First-principles data

1. SrCoRuGe2(100) surface (space group I-4m2), 8.2 Å film: r2SCAN electron affinity (EA) 3.97 eV
2. NaGdSe2(11-20) surface (space group R-3m), 4.1 Å film: PBEsol electron affinity (EA) 3.62 eV
3. SrTeO4 (space group C2/c), (001) surface, 6.2 Å film: HSE03 electron affinity (EA) 4.57 eV
4. Cr2O3 (space group Immm), (010) surface, 3.9 Å film: r2SCAN (remark: not the ground state) electron affinity (EA) 3.58 eV [expt.: Cr2O3 (R-3c): electron affinity 3.93 eV]